Calculated properties

Compound	Symmetry	System	Method	Remark	Result
SrPdIn2Ga2	Cmc21	-	r²SCAN+SOC	-	average DOS within approximately ±0.4 eV of the Fermi level 0.365 states/eV per atom; mixing enthalpy with respect to Cmcm SrPdIn<sub>4</sub> and Cmcm SrPdGa<sub>4</sub> 36.22 meV atom⁻¹
MgRh<sub>2</sub>NiC	#123	-	optPBE-vdW	doubtful: the average over energy may be far from the value at the Fermi level itself, and can even change the other way	average DOS within approximately ±0.4 eV of the Fermi level 0.412 states/eV per atom
MoSi2-type Ti2Pd	I4/mmm	Bi substituting for Ti, 5.56% Bi	GGA-PBEsol	-	average DOS within approximately ±0.4 eV of the Fermi level 0.840 states/eV per atom
CaRh<sub>2</sub>GaSi	#107	substitutional Al impurity at the Ga site (AlGa), 1 of 5 replaced	HSE	-	average DOS within approximately ±0.4 eV of the Fermi level 0.315 states/eV per atom
Sr<sub>2</sub>MgIn<sub>7</sub>	#115	-	MS-PBEl	-	average DOS within approximately ±0.4 eV of the Fermi level 0.295 states/eV per atom
Chevrel-phase LaMo<sub>6</sub>Se<sub>8</sub>	-	substitutional Br impurity at the Se site (BrSe) (4-fold site), 1 of 16 replaced	r²SCAN+SOC	-	average DOS within approximately ±0.4 eV of the Fermi level 0.296 states/eV per atom
Si<sub>7</sub>C<sub>5</sub>Ge<sub>2</sub>	#119	-	r²SCAN+rVV10	-	average DOS within approximately ±0.4 eV of the Fermi level 0.166 states/eV per atom
SrPd<sub>2</sub>Ga<sub>5</sub>	#71	substitutional La impurity at the Sr site (LaSr), 1 of 4 replaced	rMS-RPBEl	-	average DOS within approximately ±0.4 eV of the Fermi level 0.305 states/eV per atom
Ca2RuPt3Si4	P-4m2	-	HSE	-	average DOS within approximately ±0.4 eV of the Fermi level 0.293 states/eV per atom
CaCr2B6	Immm	Co substituting for Cr, 1 in 6	r²SCAN	doubtful: the average over energy may be far from the value at the Fermi level itself, and can even change the other way	average DOS within approximately ±0.4 eV of the Fermi level 0.401 states/eV per atom
ZrNi<sub>2</sub>Si<sub>2</sub>	#139	substitutional Ir impurity at the Si site (IrSi), 1 of 10 replaced	r²SCAN+rVV10+SOC	-	average DOS within approximately ±0.4 eV of the Fermi level 0.587 states/eV per atom
Sr<sub>2</sub>N<sub>2</sub>Cl	#15	neutral missing N atom (VN), simulation box of 30 atoms	HSE	-	average DOS within approximately ±0.4 eV of the Fermi level 0.152 states/eV per atom
PuWC<sub>2</sub>	#62	-	DFT-LDA	-	average DOS within approximately ±0.4 eV of the Fermi level 1.347 states/eV per atom; largest local spin magnetic moment μ<sub>spin</sub> 3.895 Bohr magnetons
WRh<sub>3</sub>	#194	substitutional Mo impurity at the W site (MoW), 1 of 6 replaced	r²SCAN+rVV10	-	average DOS within approximately ±0.4 eV of the Fermi level 0.694 states/eV per atom
W<sub>3</sub>MoRu<sub>12</sub>	#25	neutral B interstitial defect (B<sub>i</sub>), simulation box of 32 atoms	BEEF-vdW	-	average DOS within approximately ±0.4 eV of the Fermi level 0.898 states/eV per atom
Cu	#225	substitutional vanadium, V doping level: 3.7%	GGA-PBEsol	-	average DOS within approximately ±0.4 eV of the Fermi level 0.420 states/eV per atom; degree of spin polarisation around E<sub>F</sub> 19.38 %; net spin magnetic moment per cell 2.385 Bohr magnetons; largest local spin magnetic moment μ<sub>spin</sub> 1.760 Bohr magnetons
ThHg<sub>3</sub>	#194	-	r²SCAN	-	average DOS within approximately ±0.4 eV of the Fermi level 0.578 states/eV per atom
BaAuCu	#187	neutral missing Au atom (VAu), simulation box of 24 atoms	HISS	doubtful	average DOS within approximately ±0.4 eV of the Fermi level 0.361 states/eV per atom
merenskyite (PdTe<sub>2</sub>)	-	substitutional Se impurity at the Te site (SeTe), 1 of 36 replaced	optB88-vdW	-	average DOS within approximately ±0.4 eV of the Fermi level 0.489 states/eV per atom
Y<sub>3</sub>Ru<sub>3</sub>Zn<sub>8</sub>	#12	neutral missing Y atom (VY) (12-fold site), simulation box of 28 atoms	optB88-vdW	-	average DOS within approximately ±0.4 eV of the Fermi level 0.642 states/eV per atom
NiSe<sub>2</sub>	#141	-	GGA-PBEsol	-	average DOS within approximately ±0.4 eV of the Fermi level 0.514 states/eV per atom
Pd<sub>4</sub>SiP	#70	substitutional Ge impurity at the Si site (GeSi), 1 of 4 replaced	vdW-DF-cx	-	average DOS within approximately ±0.4 eV of the Fermi level 0.553 states/eV per atom
TaAg6Pt2	Immm	-	GGA-PBEsol	-	average DOS within approximately ±0.4 eV of the Fermi level 0.607 states/eV per atom
osbornite (TiN)	-	substitutional Sc impurity at the Ti site (ScTi), Sc doping level: 3.7%	r²SCAN	-	average DOS within approximately ±0.4 eV of the Fermi level 0.397 states/eV per atom
Ca<sub>3</sub>Au<sub>9</sub>Sn<sub>2</sub>	#12	substitutional Zr impurity at the Ca site (ZrCa) (18-fold site), 1 of 6 replaced	HSE	-	average DOS within approximately ±0.4 eV of the Fermi level 0.356 states/eV per atom
Sr2Ag4ZnAl3	P-4m2	neutral Al vacancy (5-fold site), 40-atom cell	DFT-LDA	-	average DOS within approximately ±0.4 eV of the Fermi level 0.527 states/eV per atom
Mo<sub>2</sub>AsP	#187	-	HSE	-	average DOS within approximately ±0.4 eV of the Fermi level 0.349 states/eV per atom
SrAu<sub>2</sub>AgZn<sub>2</sub>	#164	neutral Au interstitial (Au<sub>i</sub>), simulation box of 36 atoms	GGA-PBEsol	-	average DOS within approximately ±0.4 eV of the Fermi level 0.371 states/eV per atom
MgTiRh<sub>4</sub>Zn<sub>2</sub>	#123	neutral Rh on the Mg site (RhMg), simulation box of 32 atoms	HSE	-	average DOS within approximately ±0.4 eV of the Fermi level 0.339 states/eV per atom
Cu<sub>3</sub>AsTe<sub>4</sub>	#31	substitutional Pb impurity at the As site (PbAs), 1 of 4 replaced	BEEF-vdW	-	average DOS within approximately ±0.4 eV of the Fermi level 0.458 states/eV per atom
GeSi<sub>13</sub>C<sub>2</sub>	#8	-	HSE12s	-	average DOS within approximately ±0.4 eV of the Fermi level 0.047 states/eV per atom
Fe<sub>3</sub>Co<sub>2</sub>Ni<sub>7</sub>	#38	-	HSE	-	average DOS within approximately ±0.4 eV of the Fermi level 0.197 states/eV per atom; degree of spin polarisation around E<sub>F</sub> -3.15 %; largest local spin magnetic moment μ<sub>spin</sub> 3.391 Bohr magnetons